Crystal & Case & Functional & Remark & Result \\
\hline
otherwise H-covered Si(001)-2×1 with rebonded SB steps & reaction Si3H8(g) → Si3H7* + H* (dissociative adsorption) at two neighbouring rebonded atoms at a step's foot (bare Si and bare Si), 4.73 nm² cell & r2SCAN+rVV10 & this method missed its lab check on barriers; no saddle was found & energy barrier measured from the start of the path 0.00 eV \\
hydroxylated α-cristobalite SiO$_{2}$(101) with 4.9 single silanols per nm² & reaction O-Co(C5H5)* + H2O → O-Co(OH)* + CpH (co-reactant's ligand exchange; following O-H* + CoCp2 → O-Co(C5H5)* + CpH; the grafted Co is bonded to one O and one OH of the surface), 1.63 nm² cell & rev-vdW-DF2//r2SCAN+rVV10 & r2SCAN+rVV10 missed its lab check on barriers; a spin crossing wasn't calculated; its electronic state is in doubt; the reference surface isn't in its lowest form; the reference surface relaxed to a lower form & activation barrier relative to the adsorbed state 1.69 eV; energetic span δE, max(E$_{j}$ − E$_{i}$) with state j after state i, desorption included 2.12 eV \\